Simulation summary

Compound; Symmetry; System; Theory; Remark; Initial-state B 1s core-level binding-energy shift relative to the perfect crystal, averaged over 2 atoms 2.1 Å from the defect center [eV]; Initial-state B 1s core-level binding-energy shift relative to the perfect crystal, averaged over 4 atoms 2.9 Å from the defect center [eV]; Defect-induced change in the 1s binding energy of one boron atom 3.8 Å from the center of the defect (initial-state model, relative to the perfect crystal) [eV]
BN; F-43m; C on B's site next to C on B's site, charge 0; r2SCAN meta-GGA; such values missed their lab check, which had only other elements; 0.42; 0.38; -0.56